a-SiO2 (4.1 OH/nm²), reaction [C11H19O2]* + Ru(tmm)(CO)3 → [C11H19O2]Ru(tmm)(CO)2* + CO (Ru(tmm)(CO)3 = tricarbonyl(trimethylenemethane)ruthenium) at a full inhibitor layer of 2,2,6,6-tetramethyl-3,5-heptanedione (enol) (bound by Hthd + OH* → C11H19O2* + H2O; 1.4 per nm²), surface cell area 1.45 nm², p = 10 Pa / transition-state theory on HSE06-D3(BJ)//r2SCAN+rVV10 (remark: not checked against measurements; an unconfirmed saddle; one patch of a glass that a learned potential made; the reference layer relaxed to a lower form; the slab has a lower form; with estimated vibrations) / log10 of the first-order rate constant for reaction of the adsorbed species, in s⁻¹, at 250 °C -12.1
a-Si3N4 with an areal density of 4.3 per nm² for NH2 and 4.3 per nm² for NH, reaction Mo(CO)6 → MoC6O6(NH2)* (in which the surface's Si-N bond parts, with what it took from the surface in brackets) at a full inhibitor layer of 1,2,4-triazole (bound by triazole + NH2* → C2H2N3* + NH3; 3.4 per nm²), less one molecule per cell,, surface cell area 1.16 nm², p = 10 Pa / transition-state theory on optB88-vdW//r2SCAN+rVV10 (remark: not checked against measurements; its edge-sharing tetrahedra may be unusually reactive; one patch of a glass that a learned potential made; the slab has a lower form; with estimated vibrations) / log10 of the first-order rate constant for reaction of the adsorbed species, in s⁻¹, at 250 °C -8.1
clean (0001) facet of Ru, reaction Ru(tmm)(CO)3 → Ru(tmm)(CO)2* + CO* (Ru(tmm)(CO)3 = tricarbonyl(trimethylenemethane)ruthenium) at a full inhibitor layer of pivalic acid (bound by tBuCOOH → C5H9O2* + ½ H2; 3.8 per nm²), less one molecule per cell,, surface cell area 1.57 nm², p = 10 Pa / transition-state theory on optB88-vdW//r2SCAN+rVV10 (remark: not checked against measurements; from a constrained structure, not a true saddle; the inhibitors move aside, over an unknown barrier; the rate leaves out the wait in a deeper state, so may be far too fast; the top may be a constrained point on the way into the layer; with estimated vibrations) / log10 of the first-order rate constant for reaction of the adsorbed species, in s⁻¹, at 250 °C 5.2
a-Al2O3 (7.2 OH/nm²), reaction [C6H6N]* + GaMe3 → Me* + [C6H6N]GaMe2 (GaMe3 = trimethylgallium) at a full inhibitor layer of aniline (bound by aniline + OH* → C6H6N* + H2O; 4.5 per nm²), less one molecule per cell,, surface cell area 1.11 nm², p = 10 Pa / transition-state theory on rev-vdW-DF2//r2SCAN+rVV10 (remark: not checked against measurements; an unconfirmed saddle; one patch of a glass that a learned potential made; the slab has a lower form; with estimated vibrations) / log10 of the first-order rate constant for reaction of the adsorbed species, in s⁻¹, at 250 °C -3.1
a-HfO2 (6.7 OH/nm²), reaction O-H* + Hf(MeCp)2Me(OMe) → O-Hf(MeCp)2(OMe)* + CH4 (Hf(MeCp)2Me(OMe) = methoxo(methyl)bis(methylcyclopentadienyl)hafnium) at a full inhibitor layer of acetylacetone (enol) (bound by Hacac + OH* → C5H7O2* + H2O; 3.3 per nm²), surface cell area 1.19 nm², p = 10 Pa / transition-state theory on optB88-vdW//r2SCAN+rVV10 (remark: not checked against measurements; a higher saddle may lie on the way; a spectator ligand has slipped on or left its metal; a surface atom is drawn up, over an unknown barrier; an unconfirmed saddle; one patch of a glass that a learned potential made; with estimated vibrations) / log10 of the first-order rate constant for reaction of the adsorbed species, in s⁻¹, at 250 °C -14.3